Calculated properties

Cu2SO5 [C2/m], Bi substituting for Cu (4-fold site), 12.5% Bi / r²SCAN / theoretical largest eigenvalue gap in the neighborhood of the Fermi level 1.607 eV / theoretical electronic gap between occupied and empty levels 0.000 eV
SrIn2N2 [P6_3/mmc], neutral V(Sr) defect, calculated in a cell of 40 atoms / r2SCAN+D3(BJ) (remark: doubtful: the moment doesn't fit the electron count, so bands are partly filled on this k-mesh) / theoretical largest eigenvalue gap in the neighborhood of the Fermi level 0.519 eV / theoretical electronic gap between occupied and empty levels 0.000 eV
SrCaMo2O8 [I-4m2] / RS-DDH / theoretical largest eigenvalue gap in the neighborhood of the Fermi level 6.892 eV / theoretical electronic gap between occupied and empty levels 6.892 eV
tantalum pentoxide (Ta2O5) [Pmmn], Ge(O) defect (site 1 of 3), 5% Ge substitution / DSH (remark: doubtful) / theoretical largest eigenvalue gap in the neighborhood of the Fermi level 1.866 eV [measured: Ta2O5 (phase not stated): band gap = 4.0 eV (n-type)]